Within r2SCAN+rVV10, Ta3VO10 (Amm2) (+1.6% biaxial strain in the (001) plane) (remark: doubtful) is found to have an electron band mass of 1.47 m₀.

cubic perovskite CdKF₃ was studied in GLLB-SC, where its electron band mass equals 0.53 m₀.

Within GGA-PBE, Hf₂CaBaO₆ (No. 123) is found to have an electron band mass of 0.48 m₀.

SnC (No. 186) was studied in r²SCAN, where its electron band mass equals 0.09 m₀.

ZnCd₂MgS₄ (No. 156) ([112̄0] axis strained by +1.6%, remaining dimensions unchanged) was studied in DFT-LDA, where its electron band mass equals 0.14 m₀.

NaNbS2 (P63/mmc) (+1.5% biaxial strain in the (10-10) plane) was studied in GGA-PBE (remark: doubtful), where its electron band mass equals 0.57 m₀.

Within GGA-PBEsol, Sn₄PbBa₃O₁₂ (No. 25) is found to have an electron band mass of 0.35 m₀.

AlAsO₄ (No. 82) was studied in GGA-PBEsol, where its electron band mass equals 0.59 m₀.

Ruddlesden–Popper Nb₂SrLi₂O₇ (No. 139) ([001] axis strained by +1.5%, remaining dimensions unchanged) was studied in GGA-PBE, where its electron band mass equals 0.42 m₀.

AlRbSiO₄ (No. 173) (uniaxially strained by -3% along [112̄0]) was studied in GGA-PBE, where its electron band mass equals 0.46 m₀.

CSi₃O₈ (No. 5) was studied in GGA-PBE, where its electron band mass equals 0.53 m₀.

TaAgS₃ (No. 161) was studied in GGA-PBEsol, where its electron band mass equals 0.41 m₀.